DFT results

Mn2NiO3 (P-3m1), neutral manganese-on-nickel antisite (MnNi), 48 atoms/cell | PBE | mean radial shift ⟨Δr⟩ of the defect's first neighbours (negative if inward) 0.029 Å | largest displacement of a host atom 0.062 Å
Ta3CN2 (Pmm2), neutral Ta vacancy (site 1 of 4), 24-atom cell, from the pure elements | SevenNet-l3i5 (machine-learned potential) | formation enthalpy 3.59 eV
TaNb4N5 (P-6m2), carbon-on-nitrogen substitution (CN) (site 3 of 3), 5% C substitution | r2SCAN | near-Fermi-level density of states (DOS, window half-width ≈ 0.4 eV) 0.199 states/eV per atom
TiNbRu2 (P4/mmm), (110) surface, 6.6 Å film | PBE (remark: doubtful) | near-Fermi-level density of states (DOS, window half-width ≈ 0.2 eV) 0.808 states/eV per atom
RbNa3 (Fm-3m) | rSCAN | near-Fermi-level density of states (DOS, window half-width ≈ 0.4 eV) 0.555 states/eV per atom
orthorhombic V2O5 (Pmmn), two-dimensional crystal, 1 monolayer | LDA | ionization potential 9.05 eV
β-Ag2Te (P21/c), (010) surface, 9.1 Å film | vdW-DF-cx (remark: doubtful: it includes the strain energy of another functional's geometry) | γ_surf 0.48 J/m2
Cs2FI (P4/mbm) | HSE06@PBE | calculated largest eigenvalue gap in the neighborhood of the Fermi level 4.114 eV | calculated HOMO-LUMO gap 4.114 eV
ZrMoP2 (P-6m2) | PBE (remark: doubtful: it includes the strain energy of another functional's geometry) | formation enthalpy -0.95 eV atom⁻¹
HgMgZn2S2Se2 (P1) | HSE06@PBE | calculated bandgap 1.92 eV
PtPdSe2S2 (Pc), sheet, 1 layer | rev-vdW-DF2 | hole effective mass (harmonic mean over directions) 0.921 mₑ
Al2PAs (R3m) | PET-OMat-S+D3(BJ) (machine-learned potential) | formation enthalpy -0.49 eV atom⁻¹